Simulation summary

Calculations on tetragonal SrGa₂S₄ (strontium thiogallate) [I422, tetragonal] with MS1 yield a hole effective mass m_h* harmonically averaged over directions of 0.920 m₀.

Calculations on a neutral Sc vacancy in Sc2HfNiCu2Al3 [Cm] (27-atom cell, from the pure elements) with r2SCAN yield a defect formation enthalpy ΔH_f of 3.4 eV.

With PBEsol, we obtain for substitutional Cl on the Se site (next to 6 La) in tetragonal La₄YSe₅ [I4/mmm, tetragonal] (on 1 of 25 sublattice sites) a D(E) averaged from about 0.4 eV below to about 0.4 eV above E_F of 0.579 states/eV per atom.

With TM, we obtain for the (100) surface plane of tetragonal TiPd₂Sn [I4/mmm, tetragonal] (d_slab = 8.5 Å) an E_vac − E_F of 4.5 eV.

With r2SCAN+SOC, we obtain for Sb substituting for Si in La3CuAl3Si2 [P31m] (1 in 6) (remark: doubtful: it includes the strain energy of another functional's geometry) a substitutional energy of -0.6 eV.

With r2SCAN, we obtain for delta-Ni₂Al₃ a D(E) averaged from about 0.4 eV below to about 0.4 eV above E_F of 0.262 states/eV per atom.

With HISS+SOC, we obtain for the (110) surface plane of orthorhombic Sr₂OTe [Cmcm, orthorhombic] (d_slab = 12.2 Å) a calculated energy gap of 2.6 eV.

Calculations on substitutional O on the F site in cubic K₄H₃F [Pm3̄m, cubic] (on 1 of 4 sublattice sites) with PBEsol yield a total spin moment per cell of 1 μ_B and a largest single-site spin moment (m_max) of 0.341 μ_B.

With r2SCAN, we obtain for the (111) surface plane of cubic USi₃ (uranium trisilicide) [Pm3̄m, cubic] (d_slab = 11.5 Å) an E_vac − E_F of 3.8 eV.

With PET-OMAD-S (machine-learned potential), we obtain for monoclinic Ca₃Al₂Ge₄ [C2/m, monoclinic] an E_form of -0.5 eV/atom.

With WC, we obtain for monoclinic Ca₂RuRhO₆ [C2/m, monoclinic] (remark: doubtful: it includes the strain energy of another functional's geometry) an E_form of -1.9 eV/atom.

With EAM (force field), we obtain for monoclinic Pd₇CuAu [Cm, monoclinic] a bulk elastic modulus of 182 GPa.